DFT results

r2SCAN+rVV10 run on Sr₂ZnSnN (P2₁/m) finished: reflectance at 450 nm = 35 %, reflectance at 550 nm = 41 %, reflectance at 633 nm = 40 %, reflectance at 650 nm = 40 %